Relaxed structures from a DFT study of Mg on Hf's site near the interface of amorphous HfO2 on amorphous InGaZn4O7

They can include metastable forms and reference structures, such as a clean host or a free molecule. Learned potentials proposed many of the starting structures, and made any amorphous part.

A periodic cell (Ga11Hf39In11MgO157Zn44, charge +1, net moment 1 μB), relaxed in r2SCAN:
263
Lattice="11 0 0 0 11 0 0 0 26.5684" pbc="T T T"
O 4.381 8.608 0.143
O 10.938 7.102 0.551
O 2.934 6.484 0.677
In 1.413 2.511 0.832
O 6.747 8.966 0.935
O 9.707 9.478 0.862
Zn 0.137 10.776 1.029
Zn 7.337 7.116 1.128
O 6.162 5.564 1.336
Zn 5.932 1.778 1.426
O 1.86 9.973 1.42
O 1.267 4.473 1.478
Zn 2.851 8.37 1.468
O 5.151 10.995 1.493
In 7.99 10.488 1.599
O 10.823 1.561 2.009
Zn 4.41 6.027 1.988
Zn 3.307 0.075 2.124
Zn 10.157 7.915 2.18
O 7.78 1.431 2.306
O 2.593 1.864 2.459
O 5.354 3.246 2.51
Zn 5.514 9.15 2.523
O 8.864 4.123 2.683
Zn 6.889 4.36 2.715
Ga 9.275 2.361 2.776
O 8.412 7.263 2.791
O 4.219 7.806 2.89
Zn 1.452 5.175 3.223
O 3.439 5.416 3.617
O 0.097 6.51 3.647
O 7.03 9.961 3.583
Zn 0.965 1.846 3.703
In 3.713 3.211 3.721
O 10.247 9.18 3.901
O 3.979 10.59 3.976
In 9.019 5.717 4.128
Zn 5.773 0.246 4.381
O 1.701 3.525 4.443
O 9.947 1.884 4.509
Zn 8.199 8.707 4.476
O 7.055 4.894 4.622
Ga 3.599 7.042 4.623
O 2.174 8.36 4.563
Zn 10.139 10.945 4.711
Ga 0.387 7.959 4.763
O 5.026 2.08 5.008
O 1.258 0.306 5.077
Ga 2.73 10.041 5.143
Zn 6.36 3.375 5.499
O 8.254 7.201 5.678
O 5.035 7.391 5.724
Zn 1.032 4.698 5.92
O 10.031 4.971 5.863
Zn 9.553 3.077 6.105
Zn 6.508 6.156 6.115
O 8.874 10.391 6.08
O 2.373 6.105 6.257
O 5.994 10.867 6.382
Ga 1.168 1.371 6.624
O 0.074 7.937 6.568
O 7.759 2.434 6.726
Zn 4.668 1.34 6.759
Zn 5.355 8.997 6.752
Ga 7.685 0.517 6.917
O 0.447 3.013 6.934
O 5.329 4.507 6.886
O 3.299 9.509 6.855
In 9.444 6.579 7.337
Zn 10.192 9.579 7.343
O 2.844 1.151 7.366
Zn 3.694 5.314 7.486
Zn 1.981 7.675 7.535
O 0.068 0.329 7.684
O 7.591 5.559 7.994
In 6.562 3.684 8.437
O 6.334 8.358 8.369
Ga 2.665 10.48 8.421
O 5.209 2.041 8.513
O 7.706 0.291 8.731
Zn 0.615 3.886 8.739
O 10.64 5.558 8.747
O 9.386 8.408 8.726
O 3.479 6.914 8.845
O 1.453 9.117 8.794
O 2.583 4.17 8.894
Zn 3.301 2.386 9.212
Ga 0.219 0.941 9.428
Zn 4.619 8.369 9.461
Zn 5.77 0.541 9.573
O 4.197 10.274 9.556
In 6.723 6.484 9.658
O 2.032 0.796 9.786
In 7.708 9.362 9.789
O 10.67 2.601 9.861
O 5.333 4.907 10.043
In 10.932 8.937 10.257
Zn 8.283 1.383 10.409
O 7.356 3.133 10.414
O 10.103 10.869 10.368
In 3.281 5.524 10.452
Ga 10.285 5.906 10.496
O 8.425 6.119 10.91
O 6.021 8.049 10.896
O 0.563 7.121 11.005
O 6.911 0.004 11.071
O 4.01 2.131 11.075
In 3.308 0.028 11.447
Zn 5.558 3.354 11.373
O 8.93 8.859 11.488
Zn 8.438 4.253 11.645
O 10.444 4.547 11.746
Zn 10.806 2.61 11.848
O 1.612 9.799 11.87
O 2.319 4.595 12.111
O 3.71 6.93 12.081
Zn 2.044 7.943 12.104
Zn 9.393 10.623 12.222
O 9.085 1.597 12.275
Zn 2.681 2.659 12.481
Zn 8.273 7.398 12.561
Ga 5.126 8.024 12.62
O 4.679 9.867 12.6
Zn 6.412 10.808 12.922
O 1.015 1.758 13.052
Zn 0.632 5.368 13.14
O 5.204 4.04 13.173
O 6.506 7.054 13.443
O 3.707 0.995 13.483
Zn 1.025 10.865 13.536
O 8.224 4.101 13.577
Zn 3.547 5.102 13.6
O 1.362 7.178 13.735
O 6.563 1.622 13.767
Ga 8.305 2.268 13.853
O 9.506 6.686 13.901
O 10.214 9.994 13.856
Zn 6.541 5.105 14.005
Zn 10.708 8.133 14.294
O 7.165 9.59 14.254
O 3.04 3.103 14.398
Hf 4.892 2.307 14.737
O 0.028 4.312 14.679
O 4.475 8.31 14.666
Zn 4.057 10.32 14.674
O 2.083 9.932 14.928
Mg 1.208 2.792 15.114
O 9.301 1.463 15.169
Hf 9.38 5.217 15.319
Hf 2.551 7.764 15.34
Hf 8.725 10.344 15.349
O 3.15 5.836 15.36
Hf 6.527 7.836 15.524
O 7.299 5.904 15.64
O 4.785 0.704 16.009
O 5.199 3.83 16.018
O 0.64 7.976 16.126
O 8.442 8.367 16.131
O 8.252 3.757 16.232
O 0.911 1.225 16.329
O 7.539 0.455 16.568
O 10.242 10.017 16.587
O 1.986 3.507 16.888
Hf 1.266 10.258 16.89
O 5.351 6.559 16.989
O 5.857 9.103 16.984
Hf 3.481 4.766 17.089
O 9.833 6.031 17.138
O 2.907 8.769 17.126
Hf 8.781 2.05 17.199
Hf 6.665 4.711 17.379
Hf 10.075 8.027 17.435
Hf 5.848 0.063 17.674
O 2.124 0.647 18.123
O 10.281 3.519 18.077
Hf 4.462 7.933 18.167
O 10.124 1.015 18.348
Hf 0.96 2.35 18.332
O 7.275 2.829 18.309
O 2.992 6.259 18.373
O 4.923 4.257 18.496
O 0.358 9.36 18.608
O 7.703 5.83 18.767
O 8.781 8.633 18.939
O 7.459 0.234 19.04
O 4.723 9.867 18.962
O 5.094 1.483 19.21
Hf 9.595 5.112 19.194
O 2.291 3.758 19.353
O 0.283 6.821 19.356
Hf 9.335 10.601 19.578
O 5.623 7.404 19.818
Hf 4.18 3.219 20.068
Hf 1.845 5.639 20.121
Hf 7.203 1.971 20.293
Hf 7.656 7.637 20.285
O 0.639 1.953 20.437
O 8.651 3.61 20.375
Hf 1.049 8.726 20.361
O 2.38 10.297 20.507
Hf 4.357 10.947 20.561
O 10.946 4.656 20.747
O 2.717 7.566 20.693
O 8.956 1.099 20.88
O 8.956 6.356 20.993
O 10.862 10.303 21.041
O 5.901 3.389 21.11
O 3.347 1.639 21.196
O 3.63 5.052 21.198
O 8.328 9.483 21.302
O 6.158 0.497 21.439
Hf 10.06 2.709 21.508
Hf 4.684 7.321 21.652
Hf 1.571 0.701 21.774
O 4.7 9.405 21.884
O 10.953 7.948 22.058
O 6.697 7.939 22.152
O 1.404 5.899 22.331
Hf 10.232 5.861 22.495
O 7.844 2.499 22.731
O 5.773 5.848 22.663
Hf 6.594 9.99 22.685
Hf 9.882 9.796 22.829
O 10.86 1.161 22.921
O 1.799 3.268 22.985
Hf 6.527 4.015 22.961
O 1.63 9.706 22.987
O 10.333 3.894 23.177
Hf 3.01 4.711 23.153
O 3.577 7.207 23.367
Hf 1.556 7.697 23.432
O 8.277 5.382 23.545
O 4.638 3.452 23.629
O 8.287 10.812 23.581
O 8.858 8.171 23.748
O 2.365 0.973 23.759
Hf 7.098 7.048 24.095
O 5.729 0.58 24.235
Hf 0.58 2.458 24.451
O 10.987 6.692 24.483
O 6.065 8.862 24.503
Hf 7.753 1.43 24.641
O 10.77 9.642 24.726
Hf 4.03 1.829 24.777
Zn 9.144 4.066 24.858
O 2.491 5.624 24.902
O 7.133 3.496 25.036
Hf 1.824 10.409 24.992
O 9.532 2.119 25.101
O 5.592 6.096 25.266
O 2.156 8.393 25.256
Hf 3.899 7.146 25.492
O 2.453 2.846 25.62
Hf 9.848 8.067 25.64
O 3.66 0.009 25.741
O 0.024 4.066 25.725
O 8.163 7.016 25.922
O 0.787 0.87 26.012
Hf 5.557 10.157 26.065
O 7.291 0.352 26.322
O 5.202 2.616 26.336
Zn 5.916 4.442 26.299
Hf 1.091 5.636 26.409

A periodic cell (Ga11Hf39In11MgO157Zn44, charge +2), relaxed in r2SCAN:
263
Lattice="11 0 0 0 11 0 0 0 26.5684" pbc="T T T"
O 4.395 8.607 0.141
O 10.941 7.115 0.558
O 2.942 6.478 0.672
In 1.428 2.521 0.847
O 9.702 9.485 0.881
O 6.744 8.945 0.953
Zn 0.135 10.782 1.04
Zn 7.335 7.097 1.128
O 6.168 5.54 1.321
Zn 5.911 1.781 1.443
O 1.875 9.975 1.377
O 1.266 4.48 1.482
Zn 2.858 8.363 1.467
O 5.173 10.973 1.506
In 7.98 10.488 1.615
O 10.831 1.563 2.018
Zn 4.413 6.011 1.987
Zn 3.315 0.064 2.121
Zn 10.15 7.915 2.191
O 7.78 1.439 2.292
O 2.609 1.853 2.46
Zn 5.507 9.134 2.544
O 5.372 3.245 2.552
O 8.869 4.125 2.682
Zn 6.902 4.362 2.718
Ga 9.276 2.361 2.775
O 8.401 7.254 2.788
O 4.213 7.79 2.888
Zn 1.449 5.175 3.229
O 3.441 5.399 3.606
O 7.021 9.956 3.589
Zn 0.967 1.835 3.708
In 3.709 3.205 3.738
O 0.089 6.508 3.657
O 10.235 9.168 3.918
O 3.968 10.57 3.977
In 9.026 5.712 4.131
Zn 5.755 0.219 4.412
O 1.694 3.516 4.435
O 9.936 1.88 4.509
Zn 8.188 8.715 4.5
O 7.06 4.882 4.624
Ga 3.578 7.017 4.638
O 2.167 8.357 4.551
Zn 10.13 10.946 4.701
Ga 0.388 7.953 4.778
O 5.017 2.065 5.018
O 1.251 0.298 5.074
Ga 2.72 10.03 5.152
Zn 6.359 3.358 5.5
O 8.249 7.191 5.675
O 5.029 7.386 5.715
Zn 1.031 4.681 5.914
O 10.028 4.959 5.87
Zn 9.546 3.061 6.11
Zn 6.498 6.148 6.106
O 8.838 10.395 6.056
O 2.368 6.098 6.207
O 5.957 10.843 6.406
Ga 1.166 1.348 6.631
O 0.08 7.949 6.59
O 7.746 2.423 6.728
Zn 4.653 1.336 6.772
Zn 5.288 8.959 6.826
Ga 7.649 0.507 6.921
O 0.443 2.994 6.929
O 5.334 4.508 6.876
O 3.248 9.488 6.878
In 9.447 6.559 7.333
Zn 10.134 9.584 7.31
O 2.837 1.131 7.378
Zn 3.694 5.326 7.461
Zn 1.991 7.69 7.545
O 0.08 0.289 7.69
O 7.599 5.55 7.979
In 6.558 3.686 8.441
O 6.248 8.343 8.424
O 5.193 2.054 8.52
Ga 2.664 10.473 8.466
O 7.686 0.283 8.732
Zn 0.612 3.892 8.724
O 9.307 8.412 8.689
O 10.678 5.593 8.751
O 3.474 6.897 8.751
O 2.573 4.177 8.901
O 1.479 9.097 8.892
Zn 3.289 2.398 9.226
Ga 0.235 0.937 9.425
Zn 5.747 0.548 9.572
In 6.739 6.502 9.63
O 4.19 10.262 9.614
Zn 4.537 8.317 9.658
O 2.042 0.808 9.804
O 10.648 2.599 9.82
In 7.649 9.378 9.827
O 5.336 4.948 10.059
In 10.817 8.908 10.172
Zn 8.276 1.376 10.417
O 7.359 3.144 10.415
In 3.269 5.58 10.421
O 10.104 10.881 10.357
Ga 10.31 5.919 10.503
O 8.453 6.121 10.892
O 6.19 8.067 10.942
O 0.526 7.184 11.044
O 6.888 0.044 11.072
O 4.016 2.171 11.089
Zn 5.563 3.393 11.377
In 3.35 0.07 11.503
O 8.957 8.895 11.497
Zn 8.456 4.269 11.628
O 3.688 7.382 11.584
O 10.494 4.553 11.735
Zn 10.777 2.613 11.794
Zn 1.972 8.108 12.115
O 1.603 10.005 12.085
O 2.437 4.712 12.162
Zn 9.552 10.634 12.243
O 9.092 1.589 12.277
Zn 2.723 2.703 12.492
Zn 8.267 7.413 12.535
Ga 5.15 8.027 12.588
O 4.764 9.865 12.62
Zn 6.478 10.818 12.931
O 1.028 1.836 12.979
Zn 0.684 5.364 13.131
O 5.214 4.016 13.204
O 6.498 7.023 13.423
O 3.673 0.945 13.505
O 8.246 4.101 13.556
O 1.438 7.15 13.704
Zn 1.165 0.021 13.769
O 6.553 1.62 13.793
Ga 8.292 2.268 13.847
Zn 3.551 4.947 13.796
O 9.508 6.705 13.893
O 10.268 10.002 13.902
Zn 6.562 5.091 13.977
Zn 10.748 8.125 14.249
O 7.189 9.566 14.258
O 3.007 3.138 14.418
O 4.48 8.2 14.617
Zn 4.128 10.252 14.578
Hf 4.834 2.24 14.739
O 0.031 4.33 14.666
O 2.216 9.74 14.851
Mg 1.166 2.757 15.055
O 9.279 1.475 15.173
Hf 9.381 5.224 15.304
Hf 2.564 7.681 15.37
Hf 8.744 10.334 15.354
O 3.103 5.749 15.478
Hf 6.547 7.82 15.516
O 1.09 0.838 15.557
O 7.292 5.887 15.619
O 4.767 0.637 16.001
O 5.11 3.76 16.075
O 0.632 7.974 16.098
O 8.455 8.352 16.139
O 8.233 3.764 16.221
O 7.525 0.439 16.553
O 10.233 10.017 16.636
Hf 1.297 10.229 16.81
O 1.856 3.338 16.885
O 5.389 6.561 16.998
O 5.838 9.088 16.963
O 9.839 6.015 17.138
O 2.907 8.749 17.126
Hf 8.736 2.058 17.178
Hf 3.374 4.612 17.176
Hf 6.623 4.721 17.361
Hf 10.09 8.015 17.445
Hf 5.84 0.038 17.659
O 1.917 0.696 17.992
O 10.238 3.506 18.099
Hf 4.467 7.905 18.168
O 10.151 1.033 18.284
O 7.245 2.834 18.303
O 2.978 6.233 18.362
Hf 0.92 2.357 18.474
O 4.904 4.257 18.528
O 0.355 9.358 18.616
O 7.687 5.821 18.759
O 8.776 8.631 18.932
O 7.478 0.234 19.013
O 4.72 9.853 18.963
O 5.085 1.476 19.208
Hf 9.572 5.12 19.198
O 2.322 3.792 19.297
O 0.281 6.822 19.353
Hf 9.356 10.586 19.547
O 5.623 7.399 19.823
Hf 4.194 3.222 20.108
Hf 1.845 5.668 20.122
Hf 7.202 1.968 20.262
Hf 7.653 7.648 20.282
O 8.633 3.625 20.378
Hf 1.057 8.755 20.361
O 0.633 1.984 20.503
O 2.381 10.318 20.527
Hf 4.358 10.948 20.558
O 2.728 7.571 20.678
O 8.975 1.118 20.82
O 10.936 4.657 20.758
O 8.959 6.371 20.982
O 10.864 10.324 21.039
O 5.914 3.375 21.124
O 3.343 1.647 21.203
O 3.62 5.034 21.216
O 8.339 9.502 21.291
O 6.17 0.504 21.427
Hf 10.015 2.728 21.554
Hf 4.692 7.337 21.66
Hf 1.578 0.71 21.823
O 4.708 9.414 21.888
O 10.958 7.965 22.062
O 6.708 7.954 22.153
O 1.406 5.912 22.332
Hf 10.233 5.89 22.49
O 5.804 5.854 22.649
O 7.906 2.517 22.714
Hf 6.611 10.007 22.681
Hf 9.898 9.827 22.839
O 10.841 1.151 22.944
O 1.765 3.257 22.971
Hf 6.546 4.025 22.964
O 1.624 9.725 23.002
O 10.332 3.915 23.208
Hf 2.986 4.698 23.162
O 3.585 7.209 23.368
Hf 1.562 7.706 23.442
O 8.305 5.428 23.52
O 4.64 3.472 23.637
O 8.294 10.847 23.567
O 2.361 0.988 23.789
O 8.856 8.211 23.764
Hf 7.108 7.064 24.101
O 5.741 0.603 24.237
Hf 0.569 2.459 24.477
O 10.987 6.717 24.486
O 6.072 8.877 24.499
Hf 7.75 1.441 24.663
O 10.778 9.664 24.746
Hf 4.057 1.865 24.835
Zn 9.137 4.081 24.866
O 2.476 5.639 24.895
O 7.174 3.526 24.999
Hf 1.837 10.42 25.02
O 9.539 2.12 25.126
O 5.604 6.095 25.264
O 2.174 8.401 25.259
Hf 3.905 7.137 25.492
O 2.426 2.882 25.609
Hf 9.854 8.088 25.648
O 0.005 4.083 25.736
O 3.676 0.02 25.753
O 8.163 7.032 25.93
O 0.796 0.885 26.036
Hf 5.561 10.162 26.055
O 7.309 0.325 26.316
Zn 5.919 4.405 26.276
O 5.167 2.597 26.375
Hf 1.085 5.642 26.414

A periodic cell (Ga11Hf39In11MgO157Zn44, charge +1, net moment 1 μB), relaxed in r2SCAN:
263
Lattice="11 0 0 0 11 0 0 0 26.5684" pbc="T T T"
O 4.404 8.572 0.065
O 2.926 6.428 0.616
O 10.93 7.11 0.574
In 1.482 2.541 0.797
O 6.743 8.989 0.931
O 9.701 9.508 0.899
Zn 7.311 7.13 1.131
Zn 0.125 10.813 1.057
O 6.152 5.561 1.319
O 1.863 9.976 1.339
Zn 5.855 1.801 1.431
O 1.223 4.483 1.426
Zn 2.85 8.362 1.358
O 5.141 10.981 1.514
In 7.962 10.532 1.589
O 10.835 1.599 1.998
Zn 4.388 6.003 1.954
Zn 3.292 0.063 2.122
Zn 10.138 7.922 2.202
O 7.767 1.464 2.303
O 2.597 1.871 2.444
Zn 5.508 9.171 2.517
O 5.356 3.26 2.58
O 8.861 4.141 2.694
Zn 6.888 4.372 2.714
Ga 9.272 2.377 2.763
O 8.387 7.27 2.803
O 4.198 7.819 2.818
Zn 1.419 5.176 3.181
O 3.402 5.447 3.602
O 7.016 9.975 3.591
Zn 0.953 1.854 3.692
In 3.695 3.227 3.739
O 0.076 6.508 3.661
O 10.238 9.177 3.924
O 3.952 10.583 3.985
In 8.997 5.721 4.143
Zn 5.748 0.25 4.389
O 1.676 3.541 4.424
O 9.932 1.885 4.502
Ga 3.615 7.094 4.542
Zn 8.171 8.7 4.468
O 7.037 4.894 4.641
O 2.163 8.358 4.583
Zn 10.109 10.95 4.71
Ga 0.376 7.949 4.783
O 4.987 2.075 5.037
O 1.245 0.314 5.083
Ga 2.711 10.046 5.166
Zn 6.323 3.376 5.503
O 8.222 7.208 5.695
O 5.012 7.409 5.692
Zn 0.997 4.689 5.92
O 9.996 4.964 5.879
Zn 9.521 3.067 6.097
Zn 6.474 6.157 6.112
O 8.856 10.415 6.096
O 2.301 6.079 6.332
O 5.976 10.858 6.393
Ga 1.145 1.354 6.642
O 0.037 7.935 6.584
O 7.731 2.436 6.742
Zn 4.639 1.313 6.772
Zn 5.329 8.995 6.763
Ga 7.656 0.522 6.941
O 0.416 2.995 6.934
O 5.306 4.526 6.91
O 3.285 9.527 6.878
In 9.413 6.569 7.348
Zn 10.145 9.572 7.343
O 2.817 1.156 7.403
Zn 3.655 5.304 7.499
Zn 1.931 7.633 7.572
O 0.074 0.291 7.713
O 7.571 5.549 8.024
O 6.302 8.347 8.384
O 5.204 2.036 8.505
In 6.543 3.677 8.453
Ga 2.641 10.466 8.458
Zn 0.576 3.874 8.732
O 9.352 8.406 8.742
O 7.69 0.286 8.759
O 10.618 5.555 8.763
O 1.452 9.079 8.831
O 2.543 4.154 8.937
O 3.465 6.89 8.897
Zn 3.279 2.366 9.199
Ga 0.208 0.917 9.451
Zn 4.589 8.365 9.475
Zn 5.751 0.558 9.601
O 4.191 10.273 9.58
In 6.69 6.475 9.675
O 2.015 0.78 9.823
In 7.669 9.356 9.814
O 10.624 2.578 9.851
O 5.313 4.897 10.105
In 10.897 8.912 10.257
Zn 8.252 1.387 10.443
O 10.108 10.854 10.417
O 7.318 3.13 10.453
In 3.261 5.482 10.481
Ga 10.258 5.888 10.513
O 8.402 6.112 10.922
O 5.997 8.04 10.915
O 4.02 2.125 11.034
O 0.538 7.105 11.034
O 6.888 0.01 11.109
Zn 5.521 3.35 11.431
In 3.36 0.055 11.489
O 8.898 8.843 11.508
Zn 8.388 4.263 11.682
Zn 10.751 2.595 11.822
O 10.414 4.53 11.765
O 1.667 9.785 11.865
O 3.71 6.889 12.142
Zn 2.033 7.925 12.105
O 2.31 4.546 12.21
Zn 9.341 10.607 12.244
O 9.046 1.59 12.327
Zn 2.688 2.649 12.506
Zn 8.252 7.362 12.576
Ga 5.135 8.029 12.645
O 4.688 9.867 12.65
O 0.983 1.738 13.028
Zn 6.402 10.847 12.976
Zn 0.6 5.358 13.171
O 5.019 3.982 13.261
O 3.696 1.19 13.48
O 6.484 6.999 13.466
Zn 1.046 10.801 13.469
O 8.128 4.112 13.599
Zn 3.537 5.303 13.574
O 1.379 7.169 13.756
O 6.551 1.628 13.889
Ga 8.287 2.285 13.926
O 9.538 6.67 13.884
O 10.238 9.989 13.86
Zn 6.423 5.019 14.157
Zn 10.718 8.12 14.321
O 7.219 9.588 14.257
Zn 4.053 10.382 14.627
O 10.973 4.255 14.662
O 4.512 8.321 14.688
Hf 4.806 2.289 14.809
Mg 0.725 2.478 14.908
O 2.11 9.969 14.916
O 9.449 1.532 15.172
O 2.733 2.909 15.166
Hf 9.372 5.225 15.325
Hf 2.594 7.799 15.345
O 3.164 5.869 15.382
Hf 8.787 10.356 15.366
Hf 6.583 7.868 15.503
O 7.35 5.947 15.673
O 4.821 0.677 16.043
O 5.301 3.907 16.001
O 0.681 8.033 16.14
O 8.517 8.386 16.114
O 8.26 3.743 16.221
O 0.917 1.233 16.433
O 7.598 0.514 16.534
O 2.469 3.336 16.559
O 10.275 10.051 16.632
Hf 1.313 10.256 16.897
O 5.348 6.559 16.979
O 5.96 9.116 16.995
Hf 3.673 4.898 17.149
O 9.888 6.048 17.112
O 2.972 8.814 17.113
Hf 8.819 2.076 17.27
Hf 6.775 4.752 17.423
Hf 10.128 8.048 17.475
Hf 5.924 0.101 17.683
O 10.392 3.52 17.907
O 2.237 0.621 18.135
Hf 4.544 8 18.155
Hf 0.993 2.288 18.328
O 10.191 1.047 18.393
O 7.394 2.953 18.397
O 3.069 6.383 18.402
O 5.074 4.357 18.536
O 0.449 9.361 18.617
O 7.8 5.924 18.78
O 2.462 3.848 18.894
O 8.814 8.697 18.948
O 7.564 0.395 19.03
O 4.805 9.908 18.957
O 5.117 1.51 19.144
Hf 9.74 5.129 19.156
O 0.289 6.839 19.303
Hf 9.373 10.663 19.639
O 5.661 7.446 19.817
Hf 4.234 3.21 20.007
Hf 1.888 5.647 20.038
O 0.818 1.874 20.34
Hf 7.721 7.62 20.261
Hf 7.324 2.078 20.43
O 8.832 3.68 20.391
O 0.243 4.456 20.38
Hf 1.104 8.761 20.393
Hf 4.42 0.003 20.549
O 2.459 10.298 20.552
O 2.719 7.53 20.793
O 9.101 1.209 20.925
O 9.093 6.385 20.966
O 10.934 10.332 21.042
O 5.905 3.479 21.069
O 3.419 1.676 21.198
O 3.425 4.802 21.204
O 8.396 9.544 21.315
O 6.233 0.517 21.384
Hf 10.33 2.83 21.445
Hf 4.717 7.424 21.671
Hf 1.648 0.708 21.846
O 4.764 9.47 21.878
O 0.008 8.009 22.079
O 6.77 7.968 22.14
O 1.289 5.855 22.326
O 5.702 5.898 22.582
O 7.615 2.478 22.682
O 1.475 3.042 22.739
Hf 10.034 6.113 22.731
Hf 6.667 10.019 22.652
Hf 9.96 9.878 22.844
O 10.85 1.073 22.913
Hf 6.407 4.067 23.02
O 1.646 9.708 23.034
O 10.2 4.064 23.06
Hf 2.709 4.48 23.097
O 3.649 7.4 23.398
Hf 1.624 7.66 23.419
O 8.162 5.455 23.534
O 4.495 3.461 23.592
O 8.306 10.802 23.615
O 8.985 8.039 23.681
O 2.381 0.96 23.81
Hf 7.076 7.099 24.118
O 5.699 0.617 24.229
Hf 0.457 2.368 24.491
O 6.155 8.939 24.479
Hf 7.687 1.478 24.603
O 0.015 6.74 24.563
Zn 9.084 4.077 24.838
O 2.429 5.675 24.754
O 10.745 9.71 24.777
Hf 4.051 1.852 24.853
O 9.503 2.079 25.043
O 7.112 3.523 25.004
Hf 1.844 10.383 25.04
O 5.609 6.07 25.225
O 2.115 8.362 25.29
O 2.329 2.976 25.442
Hf 3.904 7.09 25.452
O 10.943 4.11 25.644
Hf 9.866 8.121 25.687
O 3.659 0.012 25.787
O 8.153 7.116 25.925
O 0.812 0.903 26.044
Hf 5.558 10.173 26.057
O 7.251 0.404 26.316
Zn 5.889 4.376 26.309
Hf 1.055 5.649 26.336
O 4.992 2.626 26.416
